Calculated properties

Task: estimate the r2SCAN result for the (100) surface of Y2Pt6Al (C2/m) (ending in Y over 2 Pt).
Answer: azimuthally averaged tensile surface stress 1.7 N/m

Q: What does r2SCAN give for the (001) face of YSc₃O (P2₁/c) (terminated by 0.5 Y (out of YSc), with Y₀.₅Sc (out of YSc), Sc₂O, Sc₂O, YSc, YSc and Sc₂O beneath)?
A: The azimuthally averaged tensile surface stress is 0.9 N/m.

Q: What does r2SCAN+rVV10 give for the (010) surface of K2MnP2S6 (P21/c) (ending in K over S)?
A: The azimuthally averaged tensile surface stress is -0.2 N/m.

Q: What does r2SCAN give for the (100) face of Zr₂₁S₈ (I4/m) (Zr-terminated, with S beneath)?
A: The azimuthally averaged tensile surface stress is 0.6 N/m.

Q: What does r2SCAN give for the (100) face of B1 ScP (ScP-terminated, with ScP beneath)?
A: The azimuthally averaged tensile surface stress is 1.8 N/m.

Task: estimate the r2SCAN result for the (111̄) face of TaO₂ (P2₁/c) (O-terminated, with O and Ta beneath).
Answer: azimuthally averaged tensile surface stress -0.3 N/m

Q: What does r2SCAN give for the (110) face of MoSi2-type FeAl₂ (I4/mmm) (FeAl₂-terminated, with FeAl₂ beneath)?
A: The azimuthally averaged tensile surface stress is 1.4 N/m.

Task: estimate the r2SCAN result for the (100) face of KBiP₂S₆ (P2₁) (S-terminated, with S beneath).
Answer: azimuthally averaged tensile surface stress 0.1 N/m

Task: estimate the r2SCAN result for the (101̄0) face of WFe₂ (P6₃/mmc) (terminated by half a plane of Fe, with 2 Fe and W₂Fe beneath).
Answer: azimuthally averaged tensile surface stress 3.8 N/m

Task: estimate the r2SCAN result for the (100) face of KOH (P2₁/c) (H-terminated, with O beneath).
Answer: azimuthally averaged tensile surface stress 0.2 N/m

Q: What does r2SCAN+rVV10 give for the (101̄1) face of Ba₃TeS₂ (P3̄m1) (terminated by half a plane of Ba, with S, Ba and Te beneath)?
A: The azimuthally averaged tensile surface stress is 0.1 N/m.

Task: estimate the r2SCAN+rVV10 result for the (110) face of In₂ZrF₆ (C2/m) (In-terminated, with F beneath).
Answer: azimuthally averaged tensile surface stress 0.2 N/m

Task: estimate the r2SCAN+rVV10 result for the (110) face of Mg₂TeSe (I4̄2d) (Mg-terminated, with TeSe beneath).
Answer: azimuthally averaged tensile surface stress 0.2 N/m

Q: What does r2SCAN+U give for the (010) face of NiMnO₂F₂ (P2/c) (terminated by 2 F, with Ni beneath)?
A: The azimuthally averaged tensile surface stress is 0.8 N/m.

Q: What does r2SCAN give for the (110) face of SnMoO₄ (I4₁md) (terminated by half a plane of O, with half a plane of O and SnMo beneath)?
A: The azimuthally averaged tensile surface stress is -0.3 N/m.

Q: What does r2SCAN+rVV10 give for the (150) face of Sr₃Bi₂O (Cmcm) (O-terminated, with Bi beneath)?
A: The azimuthally averaged tensile surface stress is 0.4 N/m.

Task: estimate the r2SCAN+U result for the (111̄) face of CeNbO₄ (C2/c) (O-terminated, with Ce beneath).
Answer: azimuthally averaged tensile surface stress 0.7 N/m

Task: estimate the r2SCAN result for the (001) face of Mg₅Rh (C2/m) (terminated by half a plane of Mg, with Mg and Mg beneath).
Answer: azimuthally averaged tensile surface stress 0.9 N/m

Task: estimate the r2SCAN result for the (100) face of HfNb₅C₄ (C2/m) (Nb₂C-terminated, with HfNbC₂ beneath).
Answer: azimuthally averaged tensile surface stress 2.1 N/m

Q: What does r2SCAN give for the (100) surface of V3CP (Cmcm) (ending in V3CP over V3CP)?
A: The azimuthally averaged tensile surface stress is 0.5 N/m.

Task: estimate the r2SCAN result for the (001) surface of SrRhPt (Imma) (ending in half a plane of Pt over Sr).
Answer: azimuthally averaged tensile surface stress 2.0 N/m

Task: estimate the r2SCAN result for the (001) face of CuNbO₃ (P2₁/c) (terminated by half a plane of Cu₂O₂, with 2 O, Nb, Nb, 2 O and Cu₂O₂ beneath).
Answer: azimuthally averaged tensile surface stress 2.0 N/m

Q: What does r2SCAN+rVV10 give for the (101̄) face of TiS₃ (P2₁/m) (S-terminated, with 2 S beneath)?
A: The azimuthally averaged tensile surface stress is 0.2 N/m.

Q: What does r2SCAN+U give for the (001) face of Sr₂CrMoO₆ (C2/m) (terminated by half a plane of Cr, with O beneath)?
A: The azimuthally averaged tensile surface stress is -1.5 N/m.